r2SCAN gives a neutral vacancy on the In sublattice (site 1 of 2) in HfIn2MgO6 in R3, no. 146 (40-atom cell) a mean outward shift of the defect site's first shell of neighbours of 0.193 Å and a largest shift of a host atom of 0.257 Å.
r²SCAN+rVV10 predicts that NbPt2 in Immm has a density of states within about 0.4 eV of the Fermi level of 0.521 states/eV per atom.
rVV10 predicts that a nanosheet of Zr3HfSe8 in R-3m, no. 166 (3 layers) has a hole mass (harmonic mean over directions) of 0.184 m_e.
HSE06 predicts that a (100) slab of Au5Ta in C2/m, no. 12 (6.0 Å film) has a density of states within about 0.2 eV of the Fermi level of 0.322 states/eV per atom.
PET-OMAD-S+D3(BJ) (machine-learned potential) predicts that BaS2 in C2/c, no. 15 has a formation energy of -1.6 eV/atom.
r2SCAN predicts that Al8Pt4WRu in C2/m, no. 12 has a density of 9.890 g/cm³, a mean distance to the nearest neighbour of 2.531 Å, a lattice constant a of 13.94 Å, a lattice constant b of 4.230 Å, a lattice constant c of 7.403 Å and a β of the conventional cell of 99.78 °.
HISS+SOC gives a (010) slab of AlGa3N2As2 in Cm, no. 8 (5.3 Å film) (remark: doubtful: this k-mesh is coarse for a metal) an ionization potential of 5.7 eV.
SG4 predicts that a neutral B interstitial in CuAg7 in P4/mmm, no. 123 (32-atom cell, Cu-rich) (remark: doubtful: it includes the strain energy of another functional's geometry) has a formation energy of 1.2 eV.
HSE06 gives a (110) slab of Hf3Te in I-4, no. 82 (7.9 Å film) a density of states within about 0.2 eV of the Fermi level of 0.504 states/eV per atom.
HSE06 predicts that a neutral vacancy on the Pd sublattice in Sn2Pd in Fm-3m, no. 225 (24-atom cell) (remark: doubtful) has a density of states within about 0.4 eV of the Fermi level of 0.315 states/eV per atom.
HSE06 gives a Na-for-Nb substitution in C15 Cr2Nb in Fd-3m, no. 227 (1 in 8) a substitution energy of 3.9 eV.
r2SCAN gives Fe substituting for Ge in Ti5Ge3 in P63/mcm (1 in 12) a substitution energy of 2.6 eV.
PBEsol predicts that a (100) slab of SnPd8As2 in P-1, no. 2 (4.5 Å film) has a work function of 4.8 eV.
r²SCAN+SOC predicts that a (100) slab of Ba2O in P4/nmm, no. 129 (5.1 Å film) has a work function of 2.1 eV.
LDA gives a (001) slab of Sn2CuBa in Cmcm, no. 63 (4.6 Å film) a work function of 3.5 eV.
HSE06 gives a nanosheet of Ge2SnF8 in C2/m, no. 12 (2 layers) an electron effective mass of 0.95 m_e.
PBEsol predicts that a Ru-for-Sr substitution in antiferrodistortive TiSrO3 (1 in 8) has a net spin moment of the cell of 4 μB and a largest spin moment on one atom of 2.811 μB.
LDA predicts that a Bi-for-Sb substitution in InPd2Sb in P-6m2, no. 187 (1 in 8) (remark: doubtful: it includes the strain energy of another functional's geometry) has a substitution energy of 0.4 eV.
AM05 predicts that a neutral vacancy on the Si sublattice (next to 4 Si, 2 Ta and 2 Ti) in Ta2TiZrSi8 in Amm2, no. 38 (36-atom cell, from the pure elements) (remark: doubtful: it includes the strain energy of another functional's geometry) has a formation energy of 1.0 eV.
HISS predicts that a neutral O vacancy (3-fold site) in K3CaHP2O8 in C2/m (30-atom cell) has a calculated widest gap near the Fermi level of 5.375 eV and a calculated gap between filled and empty levels of 5.375 eV.
PBEsol predicts that a (100) slab of Ni2CoV2Si4 in I4mm, no. 107 (5.7 Å film) has a work function of 4.5 eV.
r²SCAN+D3(BJ) gives the (10-10) surface of Ru5Rh in R32 (5.4 Å film) a density of states within about 0.2 eV of the Fermi level of 1.510 states/eV per atom.
r2SCAN predicts that an In-for-Si substitution (next to 4 Nb, 9 Si and 1 Ti) in Nb2TiSi6 in C222, no. 21 (1 in 24) has a lattice constant a of 4.789 Å, a lattice constant b of 8.330 Å, a lattice constant c of 6.612 Å, a mean distance from the doped site to its 14 nearest neighbours of 2.904 Å and a change in volume per atom of 1.929 %.
PBEsol predicts that a substitutional Cr dopant (site 2 of 2) in 4H-Ag in P63/mmc, no. 194 (1 in 36) has a density of states within about 0.4 eV of the Fermi level of 0.303 states/eV per atom, a spin polarisation near the Fermi level of 3.98 %, a net spin moment of the cell of 4.513 μB and a largest spin moment on one atom of 3.882 μB.